Computed values

low-density a-InGaZnO4 (ρ = 5.53 g/cm³), O atom (bonded to 3 In and 1 Zn; 3.57 Å from the defect) at interstitial H (charge +1; as a hydroxyl; nearest metals In at 2.6 Å, In at 2.6 Å, In at 2.7 Å, Ga at 2.8 Å and Ga at 2.8 Å); DFT (r2SCAN) (remark: such values missed their lab check; a learned potential made the glass; includes a lasting rearrangement of the glass); NQCC C_Q for ¹⁷O: -2.67 MHz; EFG asymmetry parameter η: 0.47